compound & symmetry & system & functional & result \\
\hline
TiS3 & - & neutral Ti-on-S antisite (4-fold site) in a sheet, 32-atom cell, Ti-rich & r2SCAN meta-GGA & defect formation energy 0.7 eV \\
orthorhombic Cu2MgSiS2Se2 & No. 42 & - & r2SCAN meta-GGA & volume 20 Å³ per atom \\